Calculated properties

a-SiO$_2$ with an OH site density of 4.1 sites/nm², reaction O-[C5H15N2Si]* + MoCl5 → O-MoCl4* + [C5H15N2Si]Cl at a full inhibitor layer of tris(dimethylamino)(methyl)silane (bound by SiMe(NMe2)3 + H* → SiC5H15N2* + C2H7N; 1.4 per nm²), surface cell area 1.45 nm², p = 10 Pa / transition-state theory on HSE06-D3(BJ)//r²SCAN+rVV10 (remark: not checked against measurements; its electronic state is in doubt; one patch of a glass that a learned potential made; the adsorbed precursor is ionized, so this holds only at about one per cell; the slab has a lower form; with estimated vibrations) / log10(net TOF / s⁻¹) at 250 °C, without competing reactions -13.1 / log10(net TOF / s⁻¹) at 400 °C, without competing reactions -10.3 / log10(net TOF / s⁻¹) at 550 °C, without competing reactions -8.5
monoclinic (P21/c) ZrO2 with Si on 6.25% of the cation sites, with the dopants filling adjacent cation planes in turn, normal to the polar phase's c axis, stress-free, Zr30Si2O64 cell / hybrid DFT (HSE06) (remark: not checked against measurements) / one third of the trace of the optical dielectric tensor 4.40
melt-quenched amorphous InGaZnO$_4$ (quench rate 3 K/ps), O atom (neighbours Zn at 1.94 Å (which has 4 O), Zn at 2.05 Å (4 O), In at 2.19 Å (6 O), Zn at 2.22 Å (5 O); 2.35 Å from the defect) at interstitial H (charge 0; as H on metal; nearest metals Zn at 1.8 Å, Zn at 2.1 Å, In at 2.6 Å, Zn at 2.8 Å and In at 3.1 Å) / DFT (r2SCAN) (remark: a learned potential made the glass; the structure isn't a minimum in HSE06; this form is never the stable one in HSE06) / ¹⁷O isotropic hyperfine coupling constant -19.5 MHz / smallest-magnitude principal component of the oxygen-17 hyperfine interaction -1.1 MHz / principal value of A(¹⁷O) with the second-largest magnitude -1.3 MHz / largest-magnitude principal value of the ¹⁷O hyperfine tensor -56.0 MHz
monoclinic HfO$_2$ (space group P2$_1$/c), Zr$_\text{Hf}$–Vac$_\text{O}$, 4-fold Hf-coordinated O site, mean distance 2.20 Å, total magnetic moment 1 μB for q = +1 and 0 μB for q = 0, metastable configuration for q = +1 / HISS + one-dimensional multiphonon theory with HSE06 coupling (remark: other routes probably dominate; such values missed their lab check badly, and real capture can be far faster) / direct non-radiative multiphonon capture cross-section for electrons at 300 K, defect initially in charge state +1 6e-18 cm²
uncovered (0001) face of ruthenium, intact adsorbed Mo(NMe2)4, adsorbate coverage of 0.99 per nm² / r²SCAN on r²SCAN+rVV10 geometries / post-adsorption work function φ 3.08 eV
the reaction H2* → 2 H* on Mo(110) precovered with 2.3 C6H6 per nm², 1.75 nm² cell / r²SCAN+rVV10//rev-vdW-DF2 (remark: the same calculation in rev-vdW-DF2 missed its lab check on clean surfaces' barriers; the clean surface's cell may differ in width) / change in transition-state energy from the clean surface, with both energies relative to the gas -0.05 eV
CsCl-type RhAl(110) + 1 adsorbed C atom per cell, surface unit cell of area 100 Å² / DFT (r2SCAN) (remark: not checked against measurements; a wider cell would probably scatter more) / fraction of reflected electrons with conserved in-plane wavevector 0.70 / probability of electron reflection into another band 0.18
Si(100)(2×1)-Cl (one Cl atop each dimer atom) with 5.1 F per nm² substituted for Cl, reaction Cl(surface) + HF(g) → F(surface) + HCl(g), 1.18 nm² supercell / RPA@PBEsol//r²SCAN+rVV10 (remark: r2SCAN+rVV10 missed its lab check on metals) / integral reaction energy at this coverage, averaged from zero coverage -0.15 eV
amorphous Si$_3$N$_4$ film surface with NH$_2$ and NH site densities of 4.3 and 4.3 nm⁻², respectively, reaction N-H* + PH2(tBu) → N-PH(tBu)* + H2 (PH2(tBu) = (tert-butyl)phosphine), surface cell area 1.16 nm² / rev-vdW-DF2//r²SCAN+rVV10 (remark: r2SCAN+rVV10 missed its lab check on barriers; its edge-sharing tetrahedra may be unusually reactive; one patch of a glass that a learned potential made; the slab has a lower form) / E$_a$ from the adsorbed state 2.18 eV / transition-state level, with the zero of energy at the separated reactants 1.71 eV
Co(CH3NC(CH2)NCH3)(Me-amd) adsorbed on Si-terminated CoSi2(111), Me-amd: N,N'-dimethylacetamidinate / rev-vdW-DF2 / d$_{max}$(C-N) within the adsorbate 1.49 angstrom
NiCl_ad on the NiAl(110) facet terminated by both Al and Ni and already bearing AlCl at a surface density of 7.5 nm⁻², supercell area of 0.94 nm² / RPBE//rev-vdW-DF2 (remark: the same calculation in rev-vdW-DF2 missed its lab check on clean surfaces; the layer rearranges into a higher form than its reference, and a lower one may exist) / formation energy relative to Ni(s), HCl(g) and H$_2$(g) 0.56 eV / ΔΔE_ads vs. clean surface (positive = weaker binding) 0.78 eV
gaseous SeCl2, name: selenium dichloride / ωB97M-V//ωB97X-D3(BJ) (remark: not checked against measurements) / vertical ionization energy 9.35 eV / AIE 9.24 eV / vertical electron affinity 0.66 eV / anion vertical electron detachment energy (VEDE) 3.83 eV